Calculated properties

Calculations on crystalline InAlP₂ (P-4m2) with 3.4×10²⁰ cm⁻³ of Sn impurities at 3.12% In-site occupancy (ordered alloy, periodic array of neutral dopants, at the undoped r2SCAN lattice, no spin-orbit coupling) with LAK on r²SCAN geometries (remark: not checked against measurements; its carriers are neither clearly free nor bound) yield a Sn character of the CBM of 4.1 % and a minority-spin CBM minus majority-spin CBM of 0.014 eV.